DFT results

Task: estimate the r2SCAN+rVV10 result for CF₂ on clean TaC(100) (coverage 0.78 per nm², intact) (remark: at best metastable, as a reacted form is lower in r2SCAN+rVV10).
Answer: shortest bond from adsorbate C to surface Ta 2.14 Å and largest change in C-F bond length on adsorption 0.021 Å